CdI2-type MgBr2 (P-3m1), Te at the Br position, 1-in-18 doping, with -0.5% equibiaxial strain parallel to (0001) by r2SCAN+D4 → net spin moment of the cell 1 μB, largest spin moment on one atom 0.415 μB
Zn4ZrP2As2 (P4/mmm), Ge at the As position (8-fold site), x_Ge = 25% by RPBE → density of states within about 0.4 eV of the Fermi level 0.214 states/eV per atom